First-principles data

formula	space group	theory	result
VNi3	P63/mmc	GGA-PBEsol	formation energy per atom -0.25 eV per atom
MnAu2Ag6	P-1	r²SCAN	D(E) averaged from about 0.4 eV below to about 0.4 eV above EF 0.291 states/eV per atom; spin polarisation of the electronic states near the Fermi level -12.42 %; largest local spin magnetic moment μ_spin 4.367 μ_B